DFT results

- amorphous SiO2 with 4.1 OH per nm², band of the O-H stretch of hydrogen-bonded OH bonded to Si (the higher in wavenumber of 2 such; one mode per cell) at the reacting site before the step O-H* + Si(nPr)(OMe)3 → O-Si(OMe)3* + C3H8, 1.5 nm² cell: r2SCAN+rVV10 (remark: such values missed their lab check in r2SCAN+rVV10; one small patch, and a learned potential made the glass) harmonic frequency ω 3604 cm^-1, harmonic wavenumber ν̃ of the deuterated analogue (D instead of H) 2624 cm^-1